formula, space group, system, method, B0 [GPa]
AgCl6KMn, "P312, no. 149", -, PBEsol, 16
F6K2Pd, "Fm-3m, no. 225", -, HSE06, 19
GeS4Sn, "P-42c, no. 112", in the SnGeSe4 lattice, MACE-MPA-0 (machine-learned potential), 10
Sr2ZrTiN4, P4mm, -, PBEsol, 122
B2In2TiV3, "P3m1, no. 156", -, SevenNet-0 (machine-learned potential), 117
MoN4Na2Si, "I-4, no. 82", in the Na2GeMoN4 lattice, HSE06, 69
Rh3W, "P6_3/mmc, no. 194", -, PBEsol, 321
Mn3Se2Sn2, "R-3m, no. 166", -, SevenNet-l3i5 (machine-learned potential), 106
TaMo6, R-3m, -, EAM (force field), 258
Al4MoNiRu2, "P4mm, no. 99", -, PBEsol, 196
Bi2NiV6, "P-62m, no. 189", in the Ti6NiBi2 lattice, PET-OMat-S (machine-learned potential), 59
PbZnS2, P4/mmm, -, MACE-MPA-0 (machine-learned potential), 60
NbSbO5, P4/nmm, -, PET-MAD-S 1.6 (machine-learned potential), 101
Be3HgTe4, "P-43m, no. 215", -, GFN1-xTB (tight binding), 77
BiI6InRb2, "R3, no. 146", -, PBEsol, 13
Na2MgI4, Cmmm, -, PBEsol, 13